DFT results

1. Rh$_3$In in I4/mmm: DFT (r2SCAN) mean net atomic charge of Rh from Bader analysis -0.26 e, mean net atomic charge of In from Bader analysis 0.79 e
2. Li4ScSbO6 in C2: DFT (r2SCAN) mean net atomic charge of Li from Bader analysis 0.90 e, mean net atomic charge of Sc from Bader analysis 2.07 e, mean net atomic charge of Sb from Bader analysis 2.99 e, mean net atomic charge of O from Bader analysis -1.45 e
3. La$_2$AuZn$_4$Ge$_3$ in P$\bar{4}$m2: DFT (r2SCAN) mean net atomic charge of La from Bader analysis 1.54 e, mean net atomic charge of Au from Bader analysis -1.08 e, mean net atomic charge of Zn from Bader analysis 0.10 e, mean net atomic charge of Ge from Bader analysis -0.80 e
4. Mg$_6$CuAg in I4/mmm: DFT (r2SCAN) mean net atomic charge of Mg from Bader analysis 0.77 e, mean net atomic charge of Cu from Bader analysis -2.06 e, mean net atomic charge of Ag from Bader analysis -2.55 e
5. Y$_4$SnBiN in Cmcm: r²SCAN+rVV10 mean net atomic charge of Y from Bader analysis 1.57 e, mean net atomic charge of Sn from Bader analysis -2.27 e, mean net atomic charge of Bi from Bader analysis -1.98 e, mean net atomic charge of N from Bader analysis -2.01 e
6. C$_7$H$_{10}$Cl$_2$F$_6$N$_3$O$_4$P$_3$ in P2$_1$: r²SCAN+rVV10 mean net atomic charge of F from Bader analysis -0.66 e
7. Sr$_5$Ca$_5$Mg$_2$ in C2/m: DFT (r2SCAN) mean net atomic charge of Sr from Bader analysis 0.78 e, mean net atomic charge of Ca from Bader analysis 0.08 e, mean net atomic charge of Mg from Bader analysis -2.17 e
8. AlTi3N4 in Pm-3m: DFT (r2SCAN) mean net atomic charge of Al from Bader analysis 2.52 e, mean net atomic charge of Ti from Bader analysis 1.85 e, mean net atomic charge of N from Bader analysis -2.02 e
9. SrIn$_2$F$_6$ in C2/c: DFT (r2SCAN) mean net atomic charge of Sr from Bader analysis 1.73 e, mean net atomic charge of In from Bader analysis 1.53 e, mean net atomic charge of F from Bader analysis -0.80 e
10. PtAg$_4$Au in P4/mmm: DFT (r2SCAN) mean net atomic charge of Pt from Bader analysis -0.31 e, mean net atomic charge of Ag from Bader analysis 0.13 e, mean net atomic charge of Au from Bader analysis -0.22 e
11. TaMoTe4 in Pmn21: r²SCAN+rVV10 mean net atomic charge of Ta from Bader analysis 1.21 e, mean net atomic charge of Mo from Bader analysis 0.53 e, mean net atomic charge of Te from Bader analysis -0.44 e
12. Ca$_2$Pd$_4$Ge$_3$Bi in P$\bar{4}$m2: DFT (r2SCAN) mean net atomic charge of Ca from Bader analysis 1.46 e, mean net atomic charge of Pd from Bader analysis -0.72 e, mean net atomic charge of Ge from Bader analysis -0.04 e, mean net atomic charge of Bi from Bader analysis 0.09 e
13. CdInCl3 in Pnma: r²SCAN+rVV10 mean net atomic charge of Cd from Bader analysis 1.21 e, mean net atomic charge of In from Bader analysis 0.81 e, mean net atomic charge of Cl from Bader analysis -0.67 e
14. HoNiIn in P$\bar{6}$2m: DFT (r2SCAN) mean net atomic charge of Ho from Bader analysis 1.48 e, mean net atomic charge of Ni from Bader analysis -1.09 e, mean net atomic charge of In from Bader analysis -0.38 e
15. V$_3$Mn$_2$ in P4/mmm: DFT (r2SCAN) mean net atomic charge of V from Bader analysis 0.43 e, mean net atomic charge of Mn from Bader analysis -0.65 e
16. Mg$_2$Ga$_5$ in I4/mmm: DFT (r2SCAN) mean net atomic charge of Mg from Bader analysis 1.58 e, mean net atomic charge of Ga from Bader analysis -0.63 e
17. Zr$_2$Pt$_2$SnGe in Pm: DFT (r2SCAN) mean net atomic charge of Zr from Bader analysis 1.78 e, mean net atomic charge of Pt from Bader analysis -1.78 e, mean net atomic charge of Sn from Bader analysis 0.14 e, mean net atomic charge of Ge from Bader analysis -0.14 e
18. Zr$_3$Cu$_2$Zn$_3$ in P$\bar{6}$2m: DFT (r2SCAN) mean net atomic charge of Zr from Bader analysis 1.46 e, mean net atomic charge of Cu from Bader analysis -1.18 e, mean net atomic charge of Zn from Bader analysis -0.67 e
19. BaCeO3 in Imma: DFT (r2SCAN) mean net atomic charge of Ba from Bader analysis 1.57 e, mean net atomic charge of Ce from Bader analysis 2.32 e, mean net atomic charge of O from Bader analysis -1.30 e
20. Li$_2$Pd$_3$Ag$_4$ in C2/m: DFT (r2SCAN) mean net atomic charge of Li from Bader analysis 0.87 e, mean net atomic charge of Pd from Bader analysis -0.40 e, mean net atomic charge of Ag from Bader analysis -0.14 e
21. Ca6CuAg5 in Cmmm: DFT (r2SCAN) mean net atomic charge of Ca from Bader analysis 1.33 e, mean net atomic charge of Cu from Bader analysis -1.32 e, mean net atomic charge of Ag from Bader analysis -1.33 e
22. MgTiCoRh in F$\bar{4}$3m: DFT (r2SCAN) mean net atomic charge of Mg from Bader analysis 1.58 e, mean net atomic charge of Ti from Bader analysis 1.40 e, mean net atomic charge of Co from Bader analysis -1.02 e, mean net atomic charge of Rh from Bader analysis -1.95 e
23. Y$_6$RuGa$_2$ in P$\bar{6}$2m: DFT (r2SCAN) mean net atomic charge of Y from Bader analysis 1.35 e, mean net atomic charge of Ru from Bader analysis -3.39 e, mean net atomic charge of Ga from Bader analysis -2.36 e
24. YbAg$_3$Al$_2$ in Cmmm: DFT (r2SCAN) mean net atomic charge of Yb from Bader analysis 1.45 e, mean net atomic charge of Ag from Bader analysis -0.95 e, mean net atomic charge of Al from Bader analysis 0.71 e
25. ZrCu$_6$In$_6$ in Immm: DFT (r2SCAN) mean net atomic charge of Zr from Bader analysis 1.29 e, mean net atomic charge of Cu from Bader analysis -0.24 e, mean net atomic charge of In from Bader analysis 0.03 e
26. FeRh2Pt9 in P4/mmm: DFT (r2SCAN) mean net atomic charge of Fe from Bader analysis 1.06 e, mean net atomic charge of Rh from Bader analysis 0.25 e, mean net atomic charge of Pt from Bader analysis -0.17 e
27. TeO3 in Pna21: DFT (r2SCAN) mean net atomic charge of Te from Bader analysis 3.49 e, mean net atomic charge of O from Bader analysis -1.16 e
28. AlCrSe$_3$ in P2$_1$/m: r²SCAN+rVV10 mean net atomic charge of Al from Bader analysis 2.22 e, mean net atomic charge of Cr from Bader analysis 1.28 e, mean net atomic charge of Se from Bader analysis -1.17 e
29. Zr3Co2Ru in P4/mmm: DFT (r2SCAN) mean net atomic charge of Zr from Bader analysis 1.41 e, mean net atomic charge of Co from Bader analysis -1.30 e, mean net atomic charge of Ru from Bader analysis -1.63 e
30. Pd$_5$AuP in P4/mmm: DFT (r2SCAN) mean net atomic charge of Pd from Bader analysis 0.01 e, mean net atomic charge of Au from Bader analysis -0.23 e, mean net atomic charge of P from Bader analysis 0.16 e
31. ZrPd$_6$Pt$_2$ in C2/m: DFT (r2SCAN) mean net atomic charge of Zr from Bader analysis 1.88 e, mean net atomic charge of Pd from Bader analysis -0.13 e, mean net atomic charge of Pt from Bader analysis -0.55 e
32. Ta$_2$Fe$_3$Si in P6$_3$/mmc: DFT (r2SCAN) mean net atomic charge of Ta from Bader analysis 0.93 e, mean net atomic charge of Fe from Bader analysis -0.38 e, mean net atomic charge of Si from Bader analysis -0.71 e